DFT results

## hafnium zirconium nitride HfZr₃N₄ (#12), under uniaxial strain of +1.5% in the [100] direction, other dimensions fixed
LDA results
near-Fermi-level density of states (DOS, window half-width ≈ 0.2 eV): 0.320 states/eV per atom

## rock-salt InTe
LDA results
near-Fermi-level density of states (DOS, window half-width ≈ 0.2 eV): 0.441 states/eV per atom
average electron speed at the Fermi level: 10.51 10⁵ m/s

## intermetallic Ca₂MgNi₄Al₃ (#115), under uniaxial strain of +1.6% in the [001] direction, other dimensions fixed
vdW-DF2 results
remark: doubtful
near-Fermi-level density of states (DOS, window half-width ≈ 0.2 eV): 0.599 states/eV per atom

## strontium nickel copper arsenide Sr₂NiCuAs₂ (#187)
LDA results
near-Fermi-level density of states (DOS, window half-width ≈ 0.2 eV): 0.456 states/eV per atom

## intermetallic Ag₅Pt₂ (#139), lattice fixed to that of Ag₅Cu₂
PBEsol results
near-Fermi-level density of states (DOS, window half-width ≈ 0.2 eV): 0.590 states/eV per atom

## intermetallic Hf₅Cd₃ (#123)
r2SCAN results
near-Fermi-level density of states (DOS, window half-width ≈ 0.2 eV): 0.602 states/eV per atom

## vanadium selenide VSe (#194), (101̄0) biaxial strain, ε = -2.4%
PBEsol results
remark: not the ground state
near-Fermi-level density of states (DOS, window half-width ≈ 0.2 eV): 0.928 states/eV per atom
average electron speed at the Fermi level: 2.190 10⁵ m/s
spin polarization near the Fermi level: 34.86 %
highest spin magnetic moment among all atomic sites: 1.705 μ_B
strain energy: 7.430 meV atom⁻¹
direction-averaged in-plane stress σip (positive for tension): -3.186 GPa

## LuFeC2 (P4/nmm)
OFR2 results
near-Fermi-level density of states (DOS, window half-width ≈ 0.2 eV): 0.412 states/eV per atom
spin polarization near the Fermi level: -47.25 %
highest spin magnetic moment among all atomic sites: 1.018 μ_B